Calculated properties

3C-SiC in F4̄3m, No. 216, Sn-on-C substitution, 1 × 10^20 defects per cm^3, each with charge +2 and 2 unpaired electrons, no phonon scattering by free carriers by PBEsol (partly with r²SCAN force constants) + T-matrix and Boltzmann transport (remark: the same calculation in r2SCAN missed its lab check on dopants that give free carriers; leaves out scattering by the defect's spin or reorientation; rough, as its electronic state depends on the k-points) => average phonon-defect scattering rate at 2 THz due to the mass difference only 1.5 ns⁻¹, average phonon-defect scattering rate at 3 THz due to the mass difference only 13 ns⁻¹, average phonon-defect scattering rate at 4 THz due to the mass difference only 120 ns⁻¹, average phonon-defect scattering rate at 6 THz due to the mass difference only 220 ns⁻¹, average phonon-defect scattering rate at 8 THz due to the mass difference only 75 ns⁻¹, average phonon-defect scattering rate at 12 THz due to the mass difference only 86 ns⁻¹
cyclo[CCHCH(O)CHCH](ads) + O(ads) → cyclo[CCCHCH(O)CH](ads) + OH(ads) on Ir(100) by optB88-vdW//rev-vdW-DF2 (remark: not checked against measurements) => reaction energy at infinite separation of the adsorbed species -0.08 eV
propan-2-ol on the clean nickel (111) surface, intact molecule, surface coverage 1.20 nm^-2 by r²SCAN+rVV10 => adsorbate charge state from Bader charge analysis (net charge, electron gain negative) 0.01 e, ΔWF on adsorption -1.10 eV, adsorbate spin magnetic moment from Hirshfeld partitioning (absolute value) 0.02 μB
cubic NiAl in Pm3̄m, No. 221, He interstitial defect, alternative low-energy configuration, He coordinated to 2 Ni and 4 Al, 1.43 Å from the closest Ni site of the defect-free lattice by r²SCAN+rVV10 on rescaled r²SCAN geometries (remark: not checked against measurements) => ZPE-uncorrected site energy measured from the r2SCAN-preferred helium site (coordination of 1 Ni and 1 Al) 0.02 eV
near-interface O interstitial in the m-HfO₂(001)/a-SiO₂ stack, 2.2 Å into the monoclinic HfO2 from interface 1, bonded to 2 Hf + 1 O at charge +2, bonded to 2 Hf + 1 Si at charge -2 by TASK (remark: one site in one model; shallow levels aren't counted; the defect moves or rebonds away from this site; its depth differs with its charge) => equilibrium defect charge state for EF at the monoclinic HfO₂ VBM 2 e, most stable charge state with the Fermi level at the conduction-band minimum of monoclinic HfO₂ -2 e
θ-Al₂O₃, N-Si pair (N_O–Si_Al), charge +1, spin 1/2, on the Al site with 4 O at a mean 1.77 Å and the O site with 3 Al at a mean 1.79 Å, about C1 symmetry, nucleus: N with 1 Si at 1.72 Å and 2 Al at 1.86 to 1.97 Å, part of the defect and with the most spin by PBEsol on HSE06 geometries => ¹⁴N isotropic hyperfine coupling constant 19.2 MHz, ¹⁴N dipolar HFCC A_dip (A∥ = A_iso + 2A_dip) 35.1 MHz, CQ(¹⁴N) 4.28 MHz, local spin population from Voronoi analysis 0.732 electrons
cubic InP in F4̄3m, No. 216, substitutional In on the P site at the In-core 90° Shockley partial, Burgers vector 1/6⟨112⟩, line along ⟨110⟩, glide plane (111), core structure: glide set, with the double-period reconstruction, one defect per 16.7 Å of line by HSE06 on r²SCAN geometries (remark: the same calculation in r2SCAN missed its lab check in Si) => Eb to the dislocation (q = 0, Eb > 0 attractive) 1.98 eV, Eb to the dislocation (q = +1, Eb > 0 attractive) 2.06 eV
stepped Al(100) surface with a single Rh adatom at a close-packed step by r²SCAN+rVV10 (remark: the adatom is metastable, as it's lower once it enters or rearranges the surface) => first-neighbor distance to Al at the foot of the step 2.37 Å, magnitude of the Hirshfeld-partitioned spin moment at the step foot 0.00 μB
a-In-Ga-O (cation ratio In:Ga = 3:1), In atom (bonded to 5 O; 3.83 Å from the defect) at an O vacancy (charge +2; the missing O was bonded to 3 In and 1 Ga; nearest metals Ga at 2.0 Å, In at 2.3 Å, In at 2.7 Å, In at 2.8 Å and In at 3.1 Å) by r²SCAN (remark: such values missed their lab check, which had only other elements; a learned potential made the glass) => ¹¹⁵In NQCC (C_Q) -269 MHz, quadrupole asymmetry parameter η 0.66
aqueous-phase reaction between S(O)₂(OH)(OOH) and GeH(GeH₃)₃ forming H₂SO₄ and GeH(GeH₃)₂(OGeH₃), un-ionized molecules at 1 M in pure water, without explicit solvation by ωB97M-V/C-PCM//B3LYP-D4 (remark: checked against only a few measurements) => Gibbs free energy of reaction at 25 °C -349.6 kJ mol⁻¹
MgZnO₂ (Pmc2₁) with 12.5% Ce substitution for Mg (2.6×10²¹ cm⁻³), long-range-ordered alloy, regularly spaced neutral dopants, constrained to the pristine r2SCAN cell, no SO coupling by r²SCAN (remark: the same calculation in HSE06 missed its lab check) => m*_opt along a (rigid-band model of the undoped host at the same electron density) 0.591 m0, optical effective mass along b of the undoped host in the rigid-band approximation at the same electron concentration 0.612 m0, c-axis optical effective mass of the undoped host at the same electron density in the rigid-band approximation 0.599 m0
O_i migration along the (111) twin boundary of MnP-structure NiSi by RPBE (remark: not checked against measurements; some host atoms leave their sites in the lowest form) => segregation energy of the defect from the NiSi lattice interior (negative = trapped at the boundary) -1.76 eV